DFT results

Compound, Space group, System, Method, Remark, Result
GaAs, -, "magnesium-on-gallium substitution paired with a gallium-on-arsenic antisite, lowest-energy structure taken separately for each charge", HSE06, -, "relaxation volume (charge 0) 13.9 Å³; slope of the formation energy with tensile biaxial strain in the (001) plane (charge 0, minimum over orientations) -91 meV/%; slope of the formation energy with tensile biaxial strain in the (001) plane (charge 0, maximum over orientations) -62 meV/%; slope of the formation energy with tensile strain under uniaxial stress along [110] (charge 0, minimum over orientations) -93 meV/%; slope of the formation energy with tensile strain under uniaxial stress along [110] (charge 0, maximum over orientations) 4 meV/%"
Ti2N, P4_2/mnm, "iodine hopping between interstitial positions, I at the maximum of the energy profile for [001] diffusion, with 6 Ti and 6 N as neighbors", r2SCAN, "rough, from a coarse k-mesh", relaxation volume 22.3 Å³
α-Al2O3, R-3c, "C on O's site next to Cl on O's site, in its lowest form at each charge", r2SCAN, not checked against measurements, relaxation volume (charge 0) 17.7 Å³
low quartz (SiO2), -, "oxygen self-interstitial paired with a tin-on-silicon substitution, lowest-energy structure taken separately for each charge", DD-r2SCAN, not checked against measurements, "relaxation volume (charge +2, Fermi level at the valence band top) 18.0 Å³; relaxation volume (charge +2, Fermi level at the conduction band bottom) 59.4 Å³"
cuprite (Cu2O), -, "nitrogen interstitial defect, in the lowest-energy configuration along its migration path", HSE06, a rival form or path lies close; not checked against measurements, "relaxation volume (charge +1, Fermi level at the valence band top) 3.4 Å³; relaxation volume (charge +1, Fermi level at the conduction band bottom) 7.2 Å³"
4H-SiC, P63mc, "Mg on Si's site next to S on C's site, in its lowest form at each charge", HSE06, not checked against measurements, "relaxation volume (charge +1, Fermi level at the valence band top) 15.3 Å³; relaxation volume (charge +1, Fermi level at the conduction band bottom) 15.7 Å³; slope of the formation energy with tensile biaxial strain in the (001) plane (charge +1, Fermi level at the valence band top) -500 meV/%; slope of the formation energy with tensile strain under uniaxial stress along [100] (charge +1, Fermi level at the valence band top, minimum over orientations) -233 meV/%; slope of the formation energy with tensile strain under uniaxial stress along [100] (charge +1, Fermi level at the valence band top, maximum over orientations) -180 meV/%"
cubic Sc2O3, Ia-3, "vacancy on the oxygen sublattice paired with a magnesium-on-scandium substitution, lowest-energy structure taken separately for each charge", DD-r2SCAN, not checked against measurements, "relaxation volume (charge +1, Fermi level at the valence band top) -0.4 Å³; relaxation volume (charge +1, Fermi level at the conduction band bottom) 0.9 Å³; slope of the formation energy with tensile biaxial strain in the (001) plane (charge +1, Fermi level at the valence band top, minimum over orientations) -2 meV/%; slope of the formation energy with tensile biaxial strain in the (001) plane (charge +1, Fermi level at the valence band top, maximum over orientations) 12 meV/%; slope of the formation energy with tensile strain under uniaxial stress along [110] (charge +1, Fermi level at the valence band top, minimum over orientations) -27 meV/%; slope of the formation energy with tensile strain under uniaxial stress along [110] (charge +1, Fermi level at the valence band top, maximum over orientations) 33 meV/%"
monoclinic HfO2, -, "sulfur-on-oxygen substitution paired with a sulfur-on-oxygen substitution, lowest-energy structure taken separately for each charge", DD-r2SCAN, not checked against measurements, "relaxation volume (charge +2, Fermi level at the valence band top) 6.1 Å³; relaxation volume (charge +2, Fermi level at the conduction band bottom) 8.6 Å³; slope of the formation energy with tensile biaxial strain in the (001) plane (charge +2, Fermi level at the valence band top) -409 meV/%; slope of the formation energy with tensile strain under uniaxial stress along [100] (charge +2, Fermi level at the valence band top) 12 meV/%"
rhombohedral perovskite AlLaO3, -, "phosphorus interstitial defect, in the lowest-energy configuration along its migration path", HSE06, "rough, as the host's stress is far from linear; depends on the cell's size; a rival form or path lies close; not checked against measurements", "relaxation volume (charge -1, Fermi level at the valence band top) 30.3 Å³; relaxation volume (charge -1, Fermi level at the conduction band bottom) 31.8 Å³"
GaN, -, "lithium interstitial defect paired with a manganese-on-gallium substitution, lowest-energy structure taken separately for each charge", HSE06, not checked against measurements, "relaxation volume (charge +1, Fermi level at the valence band top) 6.1 Å³; relaxation volume (charge +1, Fermi level at the conduction band bottom) 12.2 Å³; slope of the formation energy with tensile biaxial strain in the (001) plane (charge +1, Fermi level at the valence band top) -135 meV/%; slope of the formation energy with tensile strain under uniaxial stress along [100] (charge +1, Fermi level at the valence band top, minimum over orientations) -85 meV/%; slope of the formation energy with tensile strain under uniaxial stress along [100] (charge +1, Fermi level at the valence band top, maximum over orientations) -16 meV/%"
monoclinic Ga2O3, -, "carbon-on-oxygen substitution paired with a beryllium-on-gallium substitution, lowest-energy structure taken separately for each charge", DD-r2SCAN, the pair may not be bound; not checked against measurements, "relaxation volume (charge -1, Fermi level at the valence band top) -0.6 Å³; relaxation volume (charge -1, Fermi level at the conduction band bottom) -7.8 Å³; slope of the formation energy with tensile biaxial strain in the (001) plane (charge -1, Fermi level at the valence band top) -173 meV/%; slope of the formation energy with tensile strain under uniaxial stress along [100] (charge -1, Fermi level at the valence band top) -88 meV/%"
monoclinic ZrO2, P21/c, "C on O's site next to Si on Zr's site, in its lowest form at each charge", HSE06, not checked against measurements, "relaxation volume (charge +3, Fermi level at the valence band top) 1.3 Å³; relaxation volume (charge +3, Fermi level at the conduction band bottom) -0.5 Å³"